Simulation summary

Na₂PtSe₂ [Cmc2₁, No. 36], Se-site Br, site 4a: 0 0.22 0.5 by r2SCAN with HSE06 band edges → E(+/0) - E_VBM 1.02 eV, E_CBM - E(+/0) 0.80 eV